Computed values

formula; system; theory; remark; result
HfCl₄ adsorbed on AlN(0001) with NH₂ on 3/4 of the top Al atoms and NH₃ on the remaining 1/4; coverage 1.00 per nm², intact; r²SCAN+rVV10; the slab has an unscreened polarization field; "shortest bond from adsorbate Hf to surface N 2.29 Å; shortest hydrogen bond (N-H···Cl, from the surface's H to the acceptor) 2.18 Å; largest change in Hf-Cl bond length on adsorption 0.208 Å"
Hf(OiPr)4 adsorbed on TiN(111), with a full layer of NH in the places of the next N; coverage 0.68 per nm², intact; vdW-DF2; an idealized termination; shortest bond from adsorbate Hf to surface N 2.24 Å
surface-bound Hf(N(CH₃)₂)3 on HfN (100), Hf/N-terminated; -; rev-vdW-DF2; the program warned about an electronic state; "shortest bond from adsorbate Hf to surface N 2.21 Å; shortest bond from adsorbate Hf to surface Hf 3.05 Å; shortest bond from adsorbate N to surface Hf 2.29 Å; longest Hf-N bond length within the adsorbate 2.28 Å; longest C-N bond length within the adsorbate 1.47 Å; Hf-C bond length within the adsorbate 2.81 Å"
HfF4 adsorbed on amorphous Si2N2O with 1.7 NH2, 3.4 OH and 3.4 NH per nm²; coverage 0.85 per nm², intact; r²SCAN+rVV10; "one small patch, and a learned potential made the glass; the surface is metastable, as it has a lower form"; "shortest bond from adsorbate Hf to surface N 2.41 Å; shortest hydrogen bond (O-H···F, from the surface's H to the acceptor) 1.80 Å; largest change in Hf-F bond length on adsorption 0.096 Å"
Hf(OiPr)4 adsorbed on amorphous Si3N4 with 4.3 NH2 and 4.3 NH per nm²; coverage 0.43 per nm², intact; r²SCAN+rVV10; "partly dissociated, with a bond stretched by over 18%; one small patch, and a learned potential made the glass; the surface is metastable, as it has a lower form; a bond of the surface opens"; "shortest bond from adsorbate Hf to surface N 2.28 Å; shortest bond from adsorbate O to surface Si 1.70 Å; largest change in Hf-O bond length on adsorption 0.374 Å; largest change in C-O bond length on adsorption 0.068 Å"
HfCl4 adsorbed on bare ZrN(100); coverage 0.73 per nm², intact; rev-vdW-DF2; -; shortest bond from adsorbate Hf to surface N 2.08 Å
Hf(MeCp)2Me(OMe) adsorbed on bare β-Mo2N(001); coverage 0.69 per nm², intact; rev-vdW-DF2; "partly dissociated, with a bond stretched by over 18%; the surface is metastable, as it has a lower form; at best metastable, as a reacted form is lower in r2SCAN+rVV10"; shortest bond from adsorbate Hf to surface N 2.17 Å
HfCp(NMe2)3 adsorbed on bare cubic TaN(100), distorted; coverage 0.65 per nm², intact; rev-vdW-DF2; "the thin slab distorts; the surface is metastable, as it has a lower form; a bond of the surface opens"; shortest bond from adsorbate Hf to surface N 2.06 Å